formula	symmetry	system	functional	remark	average inverse phonon lifetime due to defects at 4 THz [ns⁻¹]	average inverse phonon lifetime due to defects at 6 THz [ns⁻¹]	average inverse phonon lifetime due to defects at 8 THz [ns⁻¹]	average inverse phonon lifetime due to defects at 12 THz [ns⁻¹]	average inverse phonon lifetime due to defects at 16 THz [ns⁻¹]	average inverse phonon lifetime due to defects at 24 THz [ns⁻¹]
C	Fd-3m	S on C's site, charge +2, no free-carrier scattering, 1e20 defects/cm³	HSE06 (partly with r²SCAN force constants) + T-matrix and Boltzmann transport	the same calculation in r2SCAN missed its lab check on dopants that give free carriers; from a small supercell, whose images affect the defect strongly	0.14	0.81	3.2	53	150	74